DFT results

MgScRuIrZn$_{2}$ (space group P1) was studied in SOGGA, where its electronic density of states near the Fermi level (within about 0.4 eV) equals 0.500 states/eV per atom.
A neutral O interstitial in W2TiVO8 (space group Imm2) (36-atom cell) was studied in DFT (PBEsol) (remark: doubtful: the cell isn't fully relaxed), where its electronic density of states near the Fermi level (within about 0.4 eV) equals 0.437 states/eV per atom, its spin polarization ratio near the Fermi energy equals 14.04 %, its total magnetic moment per cell equals 3.427 μ_B and its maximum local spin moment equals 1.183 μ_B.
Ta$_{16}$Ru$_{2}$C$_{9}$ (space group C2/m) (close pair) was studied in hybrid DFT (HSE06), where its electronic density of states near the Fermi level (within about 0.4 eV) equals 0.322 states/eV per atom.
Within hybrid DFT (HSE06), a neutral palladium vacancy ($\mathrm{V_{Pd}}$) (next to 6 Pd and 6 Pt) in Pt$_{4}$Pd$_{3}$ (space group Immm) (35-atom cell) is found to have an electronic density of states near the Fermi level (within about 0.4 eV) of 1.179 states/eV per atom.
Within hybrid DFT (HSE06), magnesium replacing zinc ($\mathrm{Mg_{Zn}}$) (site 2 of 3) in Ca$_{5}$Zn$_{3}$ (space group Fmmm) (1 in 12) is found to have an electronic density of states near the Fermi level (within about 0.4 eV) of 0.679 states/eV per atom.
Sc$_{4}$Zn$_{6}$SiGe (space group Fmm2) was studied in vdW-DF-C09, where its electronic density of states near the Fermi level (within about 0.4 eV) equals 0.542 states/eV per atom.
A neutral Se vacancy (site 2 of 3) in La8P3Se5 (space group R-3m) (32-atom cell) was studied in DFT-LDA, where its electronic density of states near the Fermi level (within about 0.4 eV) equals 0.452 states/eV per atom.
Within DFT (r2SCAN), Ni$_{6}$Au$_{2}$Sn$_{9}$Pb$_{3}$ (space group Pm) is found to have an electronic density of states near the Fermi level (within about 0.4 eV) of 0.391 states/eV per atom and a mixing energy relative to Ni$_{3}$AuSn$_{6}$ and Ni$_{3}$AuPb$_{6}$ in the R$\bar{3}$m structure of 15.18 meV/atom.
Gallium replacing tin ($\mathrm{Ga_{Sn}}$) (6-fold site) in YV$_{6}$Sn$_{6}$ (space group P6/mmm) (1 in 18) was studied in DFT-LDA, where its electronic density of states near the Fermi level (within about 0.4 eV) equals 0.694 states/eV per atom.
Within BEEF-vdW, a neutral Si vacancy in YCuSi (space group P-6m2) (36-atom cell) is found to have an electronic density of states near the Fermi level (within about 0.4 eV) of 0.615 states/eV per atom.
Ca2LaN2 (space group C2/m) was studied in DFT-LDA, where its electronic density of states near the Fermi level (within about 0.4 eV) equals 0.241 states/eV per atom.
Sn4BiTe5 (space group R-3m) was studied in SOGGA11, where its electronic density of states near the Fermi level (within about 0.4 eV) equals 0.422 states/eV per atom.
A neutral Pt vacancy (site 1 of 3) in La4Pt3Cu (space group Pmm2) (32-atom cell) was studied in DFT (r2SCAN), where its electronic density of states near the Fermi level (within about 0.4 eV) equals 0.802 states/eV per atom.
Within r2SCAN+SOC, tantalum replacing tungsten ($\mathrm{Ta_{W}}$) in WH (space group P$\bar{3}$m1) (1 in 18) is found to have an electronic density of states near the Fermi level (within about 0.4 eV) of 0.362 states/eV per atom.
Within DFT-LDA, a neutral native magnesium interstitial ($\mathrm{Mg_{i}}$) in MgNiSi (space group P4/nmm) (48-atom cell) (remark: doubtful: a label or description may not fit the structure that was computed) is found to have an electronic density of states near the Fermi level (within about 0.4 eV) of 0.475 states/eV per atom.
Chromium replacing iron ($\mathrm{Cr_{Fe}}$) in ScFeIn$_{5}$ (space group Pmmm) (1 in 4) was studied in DFT (r2SCAN), where its electronic density of states near the Fermi level (within about 0.4 eV) equals 0.416 states/eV per atom, its spin polarization ratio near the Fermi energy equals -1.71 %, its total magnetic moment per cell equals 1.674 μ_B and its maximum local spin moment equals 3.602 μ_B.